Simulation summary

When Sn3PbSe3S (P4/mmm) is calculated with PBEsol (remark: doubtful: the cell and its end members may not have kept one structure), the mixing energy relative to Sn3PbSe4 and Sn3PbS4 in the Pm-3m structure is 8.149 meV per atom.
When Sn3PbSeS3 (P4/mmm) is calculated with vdW-DF2 (remark: doubtful: the cell and its end members may not have kept one structure), the mixing energy relative to Sn3PbSe4 and Sn3PbS4 in the Pm-3m structure is 11.47 meV per atom.